With r²SCAN+rVV10//rev-vdW-DF2, we obtain for the reaction Ir(cod)(Cp)* → Ir(cyclo[CCHCHCHCH])(cod)* + H* on Ir(211) precovered with 1.6 (Cp) per nm² (1.82 nm² cell, cod: 1,5-cyclooctadiene) (remark: the same calculation in rev-vdW-DF2 missed its lab check on clean surfaces' barriers; the barrier may be far too high, as the path may not begin at the reactant's lowest pose; any barrier to entering the layer is left out) a saddle-point energy with respect to the gaseous reactant of -2.84 eV.
With RPBE//rev-vdW-DF2, we obtain for the reaction RhCl(CO)2* → RhCl(CO)* + CO* on Rh(111) precovered with 6.0 CH3 per nm² (1.01 nm² cell) (remark: the barrier may be too high, as the path starts above the reactants' lowest state; the layer rearranges into a higher form than its reference, and a lower one may exist; the search may have missed a lower arrangement of the layer; any barrier to entering the layer is left out) a saddle-point energy with respect to the gaseous reactant of -0.41 eV.
With RPBE//rev-vdW-DF2, we obtain for the reaction Mo(C6H6)2* → Mo(cyclo[CCHCHCHCHCH])(C6H6)* + H* on Si-terminated tetragonal MoSi2(112) precovered with 4.8 CH3 per nm² (slab cell with a surface area of 1.65 nm²) (remark: the barrier may be too high, as the path starts above the reactants' lowest state; the barrier may be too low, as DFT didn't follow the whole path; DFT didn't follow the whole path) a saddle-point energy with respect to the gaseous reactant of 2.70 eV.
Calculations on the reaction chd* → cyclo[CH2CHCHCHCHCH]* + H* on Ru(0001) precovered with 7.9 CO per nm² (1.02 nm² cell, chd: 1,3-cyclohexadiene) with rev-vdW-DF2 (remark: this method missed its lab check on clean surfaces' barriers; any barrier to entering the layer is left out) yield a saddle-point energy with respect to the gaseous reactant of -1.80 eV.
With RPBE//rev-vdW-DF2, we obtain for the loss of one H atom from adsorbed HCHO to the Mo(110) surface, leaving HCO* and H*, at an oxygen precoverage of 10.7 atoms per nm² (slab cell with a surface area of 1.12 nm²) (remark: the layer has a lower arrangement that the search missed; any barrier to entering the layer is left out) a saddle-point energy with respect to the gaseous reactant of -0.23 eV.
Calculations on the reaction SiH2I2* → SiH2I* + I* on Co/Si-terminated CoSi(100) precovered with 20.5 Co per nm² (1.17 nm² cell) with r²SCAN+rVV10//rev-vdW-DF2 (remark: the same calculation in rev-vdW-DF2 missed its lab check on clean surfaces' barriers; the energy of spin polarization is rev-vdW-DF2's; the slab's lower magnetic state isn't used; further bonds break past the saddle) yield a saddle-point energy with respect to the gaseous reactant of -1.72 eV.
Calculations on Ta(CH3)3Cl2* → Ta(CH3)2Cl2* + CH3* on Si-terminated TaSi2(10-12) with 6.5 CH3 nm⁻² preadsorbed (slab cell with a surface area of 1.53 nm²) with RPBE//rev-vdW-DF2 (remark: the surface itself rearranges; the layer rearranges into a higher form than its reference, and a lower one may exist) yield a saddle-point energy with respect to the gaseous reactant of 4.03 eV.
With rev-vdW-DF2, we obtain for the reaction Co(tmeda)Cl2* → Co(tmeda)Cl* + Cl* on Si-terminated CoSi2(111) precovered with 6.1 Co per nm² (1.49 nm² cell, tmeda: tetramethylethylenediamine) (remark: this method missed its lab check on clean surfaces' barriers; the saddle has no imaginary mode on a rigid slab) a saddle-point energy with respect to the gaseous reactant of -2.57 eV.
With rev-vdW-DF2, we obtain for the reaction Ni(Me-amd)2* → Ni(Me-amd)* + Me-amd* on Al/Ni-terminated NiAl(110) precovered with 7.3 CH3 per nm² (1.64 nm² cell, Me-amd: N,N'-dimethylacetamidinate) (remark: this method missed its lab check on clean surfaces' barriers; any barrier to entering the layer is left out) a saddle-point energy with respect to the gaseous reactant of -0.68 eV.
Calculations on the reaction C2H6* → 2 CH3* on Al/Cu-terminated θ-CuAl2(101) with RPBE//rev-vdW-DF2 yield a saddle-point energy with respect to the gaseous reactant of 2.56 eV.
With RPBE//rev-vdW-DF2, we obtain for the reaction AlCl* → Al* + Cl* on Al/Rh-terminated RhAl(110) precovered with 5.9 Cl per nm² (slab cell with a surface area of 1.01 nm²) (remark: any barrier to entering the layer is left out; only an estimate, as no saddle converged; the top lies below the separated reactants or products) a saddle-point energy with respect to the gaseous reactant of -0.11 eV.
Calculations on the reaction Sc(Me-amd)Cp2* → Sc(CH3NC(CH3)NCH2)Cp2* + H* on Sc/Si-terminated ScSi(010) (axes c < a < b) (Me-amd: N,N'-dimethylacetamidinate) with optB88-vdW//rev-vdW-DF2 (remark: the same calculation in rev-vdW-DF2 missed its lab check; further bonds break past the saddle) yield a saddle-point energy with respect to the gaseous reactant of -1.73 eV.